Simulation summary

With r2SCAN, we obtain for NaTaB<sub>4</sub> in P6/mmm a theoretical density of 6.68 g/cc, an energy relative to the most stable decomposition products of 2 meV per atom, an E<sub>coh</sub> per atom of 6.07 eV atom⁻¹ and a N(E<sub>F</sub>) of 0.08 per eV per atom.

With r2SCAN, we obtain for MgP<sub>4</sub> in P2<sub>1</sub>/c a ΔH<sub>f</sub> of -0.4 eV atom⁻¹.

With optB86b-vdW, we obtain for CaY in R-3m a magnetic moment per atom of 0.0 μ_B/atom.

Calculations on Sc<sub>6</sub>GeS<sub>3</sub> in C2/m (spin-orbit: if heavy) with phonons alone in r²SCAN, at 300 K yield a ρ<sub>ph</sub>(300 K) of 43.42 micro-ohm cm and an electron λ<sub>mfp</sub> (300 K, r2SCAN, any SOC correction applied) of 4.9 nm.

Calculations on the (10-13) face of LaPd<sub>2</sub>In in P6<sub>3</sub>/mmc with r2SCAN yield an electron work function of 3.3 eV.

With r2SCAN, we obtain for NbO(AsO4) in P4/n a dimensionless Fröhlich parameter α (electrons) of 2.11, an E<sub>b</sub> of the large electron polaron of 176.7 meV, an effective mass of the large electron polaron of 1.363 m₀, a Fröhlich hole–LO-phonon coupling constant α of 4.41, a hole Fröhlich polaron binding energy E<sub>pol</sub> of 380.8 meV and a clamped-ion dielectric constant ε<sub>∞</sub> for polaron modeling of 4.07.

Calculations on Li<sub>2</sub>Cd<sub>5</sub>O<sub>5</sub> in C2/m with Boltzmann equation in r²SCAN (remark: without scattering by electrons; metallic, and in good metals electrons carry most of the heat; the lattice part leaves out scattering by electrons, so may be too high) yield a highest-to-lowest directional ratio of lattice thermal conductivity κ<sub>l</sub> at 300 K obtained by solving the BTE with r2SCAN force constants of 2.34, a r2SCAN BTE phonon thermal conductivity κ<sub>ph</sub> in the direction of poorest heat conduction at 300 K of 1.67 W/m·K and an orientationally averaged κ<sub>lat</sub> at 300 K from r2SCAN of 2.94 W/m·K.

Calculations on Ba2YInSe5 in Cmc21 (temperature: 300) with HSE06 yield a phonon thermal conductivity in the direction of highest conductivity at 300 K from HSE06 Boltzmann transport calculations of 2.39 W/m·K, a mean phonon thermal conductivity κ<sub>ph</sub> at 300 K for isotopically pure material (Boltzmann transport, HSE06) of 1.39 W/m·K, a four-phonon scattering fraction for heat-carrying phonons at 300 K (BTE, HSE06) of 8.5 %, a phonon mean free path at 50% cumulative lattice thermal conductivity at 300 K (BTE, HSE06) of 17.7 nm, a BTE-calculated a-axis lattice thermal conductivity κ<sub>L</sub> at T = 300 K at the HSE06 level of 2.39 W/m·K and a bb component of the lattice thermal conductivity tensor at 300 K (BTE with HSE06 force constants) of 0.74 W/m·K.